First-principles data

WC (P-6m2), He trapped at a vacancy of W, He next to 6 C and 8 W by r2SCAN → vibrational energy ħω of He in the fixed host (lowest of three modes) 68 meV, vibrational energy ħω of He in the fixed host (middle of three modes) 68 meV, vibrational energy ħω of He in the fixed host (highest of three modes) 85 meV
Ni<sub>3</sub>Si (Pm-3m), migration of the He interstitial, at the top of the highest barrier on the 3D diffusion pathway, 1 Ni and 1 Si neighboring He by r2SCAN → vibrational energy ħω of He in the fixed host (lower of two modes across the path) 50 meV, vibrational energy ħω of He in the fixed host (higher of two modes across the path) 109 meV